Simulation summary

| Formula | Space group | Method | Formation energy from the elements [eV per atom] |
|---|---|---|---|
| Be₄AgSc | Cmmm, no. 65 | r2SCAN | -0.12 |
| CuRuCsAs₂ | I4̄m2, no. 119 | r2SCAN | -0.36 |
| CuRu₂La₃I | R3m, no. 160 | r2SCAN | -0.52 |
| InCs₃P₂ | C2/m, no. 12 | r2SCAN+rVV10 | -0.45 |